TaMnIrPt (Pmmm), 193Ir Mössbauer spectrum by r2SCAN => nuclear quadrupole splitting of Ir -0.46 mm/s, Vzz(Ir) -2.87 ×10²¹ V/m², asymmetry parameter η of the Ir EFG tensor 0.43
Na3RuCl7 (Cm) by r2SCAN+rVV10 => mean net atomic charge of Na from Bader analysis 0.89 e, mean net atomic charge of Ru from Bader analysis 1.43 e, mean net atomic charge of Cl from Bader analysis -0.58 e
monoclinic Zr3Au2Zn4 (#12) by r2SCAN => Vzz(Au) 22.3 ×10²¹ V/m², asymmetry parameter η of the Au EFG tensor 0.01, magnitude of e²qQ/h at the Au site 294 MHz, highest Au NQR frequency 147 MHz
langasite-type Ca3Al3NbSi2O14, tungsten at the niobium position (WNb) by r2SCAN with HSE06 band edges => zero-phonon line energy E_ZPL for capture of a hole by the defect with charge 0 4.22 eV, relaxation energy E_rel (hole capture, initial charge 0) 1.12 eV, average vibrational quantum for hole capture by a center of charge 0 83 meV, S (Huang–Rhys, lower bound) for h⁺ capture at q = 0 13.6, classical energy barrier for hole capture by multiphonon emission at charge 0 2.12 eV, free-to-bound emission peak (radiative hole capture, initial q = 0) 3.09 eV
V6NiRu5 (Imm2) by r2SCAN => total magnetic moment per atom 0.00 μB/atom
monoclinic VTeS2 (#10) by r2SCAN+SOC => orbital magnetic moment of tellurium with spins along the b axis 0.009 Bohr magnetons, tellurium orbital moment m_orb for the [1 0 −0.21] spin direction 0.006 Bohr magnetons
La2AuSb4 (P-4m2), 197Au Mössbauer spectrum by r2SCAN+rVV10 => nuclear quadrupole splitting of Au 0.67 mm/s, Vzz(Au) 6.29 ×10²¹ V/m², asymmetry parameter η of the Au EFG tensor 0.00
KNb3O8 (Cmcm), K vacancy by HSE06 => (-/0) level relative to the valence band maximum 0.84 eV, (-/0) level's depth below the conduction band minimum 3.28 eV